Computed values

ZnO (P42/mnm); GW (G0W0 from PBE); calculated electronic band gap 1.81 eV; vs experiment: ZnO (P63mc): band gap = 3.2 eV (bulk)
SiGe (P-3m1), +2.4% biaxial strain in the (11-20) plane, other dimensions held; PBEsol; calculated electronic band gap 0.00 eV; vs experiment: Si0.5Ge0.5 (alloy, amorphous): optical gap = 1.45 eV (film, hydrogenated a-Si,Ge:H, about 50 at.% Ge, glow discharge, Tauc plot)
ordered AlAs0.5Sb0.5 (P3m1), -3% (0001) biaxial strain; B3PW91; calculated electronic band gap 1.52 eV
titanium tin sulfide TiSnS4 (Pc), in the ZrSnS4 lattice; HSE06; calculated electronic band gap 0.53 eV
Ga3In5Se5S3 (Pm), under biaxial strain of +3% in the (001) plane, other dimensions fixed; r²SCAN+D3(BJ); calculated electronic band gap 0.66 eV
scandium indium oxide ScInO3 (R32); HSE06; calculated electronic band gap 4.28 eV
KNaGeAs2 (Ima2), -1% biaxial strain in the (001) plane; HSE06@PBE; calculated electronic band gap 1.32 eV
ordered W0.75Mo0.25Se2 (Pmm2), under uniaxial strain of +1.2% in the [010] direction; HSE06@PBE; calculated electronic band gap 1.30 eV
scandium indium oxide ScIn3O6 (R3); LDA; calculated electronic band gap 2.27 eV
zinc-blende aluminum phosphide; PBE0; calculated electronic band gap 2.98 eV; vs experiment: band gap = 2.42 eV (298 K)
Sc2Se2Te (R3m); PBE+D2; calculated electronic band gap 0.27 eV
WTaTe4, sheet; PBE; calculated electronic band gap 0.00 eV
monoclinic indium monoselenide, +2.4% (001) biaxial strain; PBE+D3(BJ); calculated electronic band gap 0.18 eV; vs experiment: unstrained InSe (phase not stated): band gap = 1.26 eV (bulk)
ordered Sn0.5Si0.5C (Pmm2), in the GeSiC2 lattice; LAK; calculated electronic band gap 0.00 eV
triiron aluminide (P63/mmc), P = 12 GPa; PBE; calculated electronic band gap 0.00 eV; vs experiment: Fe3Al (Fm-3m) at ambient pressure: band gap = 0 eV (metallic, no gap)
tungsten disulfide (P63/mmc); GW (G0W0 from LDA); calculated electronic band gap 1.36 eV; vs experiment: band gap = 1.35 eV (indirect)